At the r2SCAN level, tetragonal Zr2TiNi4Sb4 [I-42m] (remark: signs depend on the cell's orientation) shows a d14 of -2.2 pC/N and a d36 of -1.4 pC/N.
According to r2SCAN, monoclinic MgCd2O3 [Cc] (remark: signs depend on the cell's orientation) has a d11 of -8.7 pC/N, a d12 of 9.2 pC/N, a d13 of -0.5 pC/N, a d15 of -8.9 pC/N, a d24 of -9.7 pC/N and a d26 of 16.7 pC/N.
At the r²SCAN+rVV10 and r²SCAN level, orthorhombic Ba2MgAs2 [Cmc2_1] (remark: signs depend on the cell's orientation) shows a d15 of -1.4 pC/N, a d24 of -17.0 pC/N, a d31 of -0.5 pC/N, a d32 of -11.7 pC/N and a d33 of 13.1 pC/N.
At the r²SCAN and HSE06 level, monoclinic ZnMnAl4Se8 [C2] (remark: signs depend on the cell's orientation) shows a d34 of 2.4 pC/N and a d36 of 0.0 pC/N.
According to r²SCAN+U and HSE06, FeSc(AsO4)2 [I-4m2] (remark: signs depend on the cell's orientation) has a d15 of 1.6 pC/N and a d31 of 1.9 pC/N.
According to r²SCAN+U+rVV10 and HSE06, orthorhombic (NH4)2VOF4 [Pna2_1] (remark: signs depend on the cell's orientation) has a d15 of 6.8 pC/N, a d24 of 9.7 pC/N, a d31 of -0.2 pC/N, a d32 of -0.5 pC/N and a d33 of 4.6 pC/N.
According to r2SCAN, monoclinic TlZnPO4 [P2_1] (remark: signs depend on the cell's orientation) has a d34 of -2.4 pC/N and a d36 of -0.4 pC/N.
According to r2SCAN, triclinic Ca2La2MgTi3O12 [P1] (remark: signs depend on the cell's orientation) has a d21 of 1.3 pC/N, a d22 of -0.5 pC/N, a d23 of -0.7 pC/N, a d24 of -4.8 pC/N, a d25 of 9.8 pC/N and a d26 of 30.7 pC/N.
At the r2SCAN level, AgHg2BS4 [Pmn21] (remark: signs depend on the cell's orientation) shows a d15 of 19.4 pC/N, a d24 of 17.0 pC/N, a d31 of 4.4 pC/N, a d32 of 8.1 pC/N and a d33 of -10.8 pC/N.
According to r2SCAN, defect chalcopyrite ZnGa2Se4 (remark: signs depend on the cell's orientation) has a d14 of 1.3 pC/N, a d15 of 0.6 pC/N, a d31 of 0.2 pC/N and a d36 of 2.1 pC/N.
At the r2SCAN level, ZrNiGe half-Heusler (remark: signs depend on the cell's orientation) shows a d14 of 5.6 pC/N.
According to r2SCAN, trigonal Y6ZnGe2S14 [P3] (remark: signs depend on the cell's orientation) has a d11 of -0.9 pC/N, a d14 of 1.6 pC/N, a d15 of 2.2 pC/N, a d22 of -0.6 pC/N, a d31 of 30.4 pC/N and a d33 of -84.2 pC/N.
At the r2SCAN level, tetragonal Ta4Ir5Sb5 [I-4] (remark: signs depend on the cell's orientation) shows a d14 of 3.6 pC/N, a d15 of -2.3 pC/N, a d31 of -1.3 pC/N and a d36 of 4.0 pC/N.
According to r2SCAN, tetragonal ordered CuIn0.5Ga0.5S2 [I-42m] (remark: signs depend on the cell's orientation) has a d14 of -5.4 pC/N and a d36 of -2.3 pC/N.
At the r2SCAN level, defect chalcopyrite CdAl2S4 [I-4] (remark: signs depend on the cell's orientation) shows a d14 of 7.2 pC/N, a d15 of -3.1 pC/N, a d31 of -2.6 pC/N and a d36 of 8.7 pC/N.
According to r2SCAN, monoclinic Ga4GeS7 [Pc] (remark: signs depend on the cell's orientation) has a d11 of 0.3 pC/N, a d12 of 0.4 pC/N, a d13 of 0.6 pC/N, a d15 of 6.6 pC/N, a d24 of -1.0 pC/N and a d26 of 0.5 pC/N.